Calculated properties

At the HSE06 hybrid DFT level, the (Ti_{Si} + C_{i}) complex in 4H-silicon carbide (polytype: 4H, site: Si (k), charge: +1, electron spin: 1/2, symmetry: ~Cs) (remark: this charge is never the stable one) shows a total spin population on the C atoms of 0.59 electrons, a total spin population on the Si atoms of 0.12 electrons and a total spin population on the Ti atoms of 0.29 electrons.

At the PBEsol on HSE06 geometries level, Si on C's site next to a vacancy of C in C in Fd-3m (charge 0, spin 1, about D3d symmetry) shows a total spin population on the C atoms of 1.94 electrons and a total spin population on the Si atoms of 0.06 electrons.